At the SevenNet-l3i5 (machine-learned potential) level, rhombohedral CdPbS<sub>2</sub> in R3m shows a volume of 31 Å³/atom.

According to DFT (PBEsol), cubic BiNbK<sub>2</sub>O<sub>6</sub> in Fm-3m has a volume of 14 Å³/atom.

At the rev-vdW-DF2 level, trigonal GeSc<sub>2</sub>Sb<sub>2</sub>Te<sub>7</sub> in P3m1 shows a volume of 30 Å³/atom.

According to LAK, trigonal Al<sub>3</sub>NPSb in P3m1 has a volume of 20 Å³/atom.

According to PBE+D4, monoclinic BiSb in P2/m has a volume of 32 Å³/atom.

According to PBE+U, CsRb3Cr2F12 in P-4m2 has a volume of 19 Å³/atom.

According to DFT (PBE), TiCoPtAl in Pmmm (-1.6% biaxial strain in the (001) plane) has a volume of 14 Å³/atom.

According to SevenNet-0 (machine-learned potential), tetragonal ZrHfO<sub>4</sub> in P-4m2 (+3% uniaxial strain parallel to [110]) has a volume of 12 Å³/atom.